Computed values

We ran the study of doping limits (r2SCAN+rVV10, against HSE06's band edges) on ordered Mg0.5Hg0.5Te (R3m, #160) and found that its n-type doping limit (E_CBM − E_F) is -0.29 eV, its VBM-referenced Fermi energy at the hole-doping limit is 0.04 eV and its max(n-type doping limit below CBM, p-type doping limit above VBM) is 0.04 eV. When ordered Mg0.5Zn0.5Te0.5S0.5 (R3m, #160) is calculated with r2SCAN+rVV10, the compression modulus is 54 GPa. We ran r2SCAN+U on ordered Sr1.75Ca0.25MnFeO6 (R3m, #160) and found that its maximum atomic magnetic moment μ_max is 3.55 Bohr magnetons, its magnetization is 0.58 T, its abs((N_↑ − N_↓)/(N_↑ + N_↓)) at E_F is 6 % and its lowest energy among non-FM spin configurations, referenced to FM is -22 meV per magnetic atom. We ran r2SCAN+rVV10 on the (01-15) InSbTe2 surface (R3m, #160) and found that its surface energy γ is 0.32 J m⁻². When MnAu3(BrO3)6 (P-1, #2) is calculated with DFT (r2SCAN), the compression modulus is 17 GPa. When La2BiTe (R-3m) is calculated with r2SCAN+rVV10, the E_form is -1.59 eV per atom. We ran DFT (r2SCAN) on the (111) surface of L12 TaIr3 (Pm-3m) and found that its workfunction is 5.34 eV. When the (11-1) surface of Hg2InBi5 (Cm) is calculated with RPBE, the surface energy γ is 0.04 J m⁻². We ran r2SCAN+rVV10 on the (11-1) Sr19Al9N9 surface (C2/m, #12) and found that its workfunction is 2.64 eV. When the (130) Ti3SbN surface (Cmcm, #63) is calculated with DFT (r2SCAN), the r2SCAN energy change on adsorption of H2O without dissociation is -0.79 eV. When La2O2Te (I4/mmm) is calculated with r2SCAN+D4, the ρ is 6.54 g/cc and the E_compound − E_competing phases is -218 meV/atom. When TiTcGa (I4mm, #107) is calculated with DFT (r2SCAN), the total magnetic moment per atom is 0.00 μB/atom. We ran PET-MAD, in a cluster expansion on structures that the potential relaxed and DFT didn't on Zr6CuBi2 (P-62m, #189) (pair: Bi Cu) (remark: or higher) and found that its disordering temperature from a cluster expansion fitted to a machine-learning potential is 4000 K and its complete disordering temperature (MLIP-based cluster expansion) is 4000 K. We ran r2SCAN+U on the (01-12) Sc4V2O9 surface (P-3c1, #165) and found that its CO adsorption energy at a metal or metalloid cation site is -0.88 eV. We ran DFT (r2SCAN) on La18Mn8AlSb36 (C2, #5) and found that its E_form is -0.92 eV per atom. When MgIn2GeN4 (Pmn2_1, #31) is calculated with r2SCAN+rVV10, the cell volume per atom is 13.5 Å3/atom.